{"compound": "Co23Rh24AgAs24", "space_group": "Pm", "method": "DFT-r2SCAN", "shear elastic modulus [GPa]": 57, "Young's modulus E [GPa]": 156}
{"compound": "Zr7In3N2", "space_group": "#65", "method": "DFT-PBEsol", "shear elastic modulus [GPa]": 50, "Young's modulus E [GPa]": 133}
{"compound": "Li3Mn(IO3)6", "space_group": "#2", "method": "DFT-r2SCAN", "shear elastic modulus [GPa]": 18, "Young's modulus E [GPa]": 45}
{"compound": "SiTe", "space_group": "#36", "method": "r2SCAN+rVV10", "shear elastic modulus [GPa]": 19, "Young's modulus E [GPa]": 46}
{"compound": "CaFe2O4-type CdRh2O4", "method": "DFT-r2SCAN", "shear elastic modulus [GPa]": 68, "Young's modulus E [GPa]": 184}
{"compound": "La2MgRuO6", "space_group": "#148", "method": "DFT-r2SCAN", "shear elastic modulus [GPa]": 74, "Young's modulus E [GPa]": 193}
{"compound": "Cu8Cd3RhSn4Te8Se8", "space_group": "#44", "method": "r2SCAN+rVV10", "shear elastic modulus [GPa]": 19, "Young's modulus E [GPa]": 52}
{"compound": "Zr2CdC", "space_group": "#194", "method": "DFT-r2SCAN", "shear elastic modulus [GPa]": 48, "Young's modulus E [GPa]": 127}
{"compound": "ScAl2", "space_group": "#65", "method": "DFT-r2SCAN", "shear elastic modulus [GPa]": 68, "Young's modulus E [GPa]": 161}
{"compound": "LaNiI", "space_group": "P-3m1", "method": "r2SCAN+rVV10", "shear elastic modulus [GPa]": 14, "Young's modulus E [GPa]": 36}
{"compound": "Ca3AlTi2Si3O14F", "space_group": "#2", "method": "DFT-r2SCAN", "shear elastic modulus [GPa]": 77, "Young's modulus E [GPa]": 195}
{"compound": "Ta4NiGa", "space_group": "#124", "method": "DFT-r2SCAN", "shear elastic modulus [GPa]": 133, "Young's modulus E [GPa]": 330}
{"compound": "K4Zn3F10", "space_group": "I4/mmm", "method": "r2SCAN+rVV10", "shear elastic modulus [GPa]": 32, "Young's modulus E [GPa]": 83}
{"compound": "Ba6Mg11F34", "space_group": "#2", "method": "DFT-r2SCAN", "shear elastic modulus [GPa]": 38, "Young's modulus E [GPa]": 96}
{"compound": "NbRh4In3", "space_group": "#139", "method": "DFT-r2SCAN", "shear elastic modulus [GPa]": 73, "Young's modulus E [GPa]": 194}
{"compound": "Ta2OsB2", "space_group": "#128", "method": "DFT-r2SCAN", "shear elastic modulus [GPa]": 181, "Young's modulus E [GPa]": 458}